We ran r2SCAN+rVV10 on PtPb<sub>2</sub> in I4/mcm, no. 140 and found that its calculated band-gap energy is 0.00 eV.